Computed values

At the r2SCAN meta-GGA level, NiLi8 (space group I4/mmm) (remark: doubtful) shows an atomic volume of 17 A^3/atom.